r²SCAN+SOC predicts that a TiNb2Ru3(10-10) slab in P-3m1 (slab thickness = 3.8 Å) has a surface energy of 2.54 J m-2.